RPBE//rev-vdW-DF2 gives the NH3 adsorbate layer on the mixed Mo–Si termination of tetragonal MoSi2(110) (1.25 nm² cell) (remark: not checked against measurements; the program warned about an electronic state) an average binding energy per adsorbate at 5.6 per nm², with negative meaning bound of -0.38 eV. rev-vdW-DF2 gives CO adlayer on the Mo(110) surface (1.12 nm² cell) an average binding energy per adsorbate at 0.9 per nm², with negative meaning bound of -1.97 eV, an average binding energy per adsorbate at 3.6 per nm², with negative meaning bound of -2.05 eV, an average binding energy per adsorbate at 5.3 per nm², with negative meaning bound of -1.95 eV, an average binding energy per adsorbate at 7.1 per nm², with negative meaning bound of -1.90 eV, an average binding energy per adsorbate at 8.9 per nm², with negative meaning bound of -1.84 eV and an average binding energy per adsorbate at 10.7 per nm², with negative meaning bound of -1.81 eV. r2SCAN+rVV10//rev-vdW-DF2 predicts that AlF adlayer on the Ru(0001) surface (1.02 nm² cell) (remark: not checked against measurements; at best metastable in rev-vdW-DF2; lies above a mixture of thinner and denser layers in rev-vdW-DF2) has an average binding energy per adsorbate at 12.8 per nm², with negative meaning bound of -3.71 eV. rev-vdW-DF2 gives rhodium (111) substrate carrying an adsorbed layer of atomic zinc (1.01 nm² cell) (remark: not checked against measurements; at best metastable in rev-vdW-DF2; lies above a mixture of thinner and denser layers in rev-vdW-DF2) an average binding energy per adsorbate at 17.9 per nm², with negative meaning bound of -1.65 eV.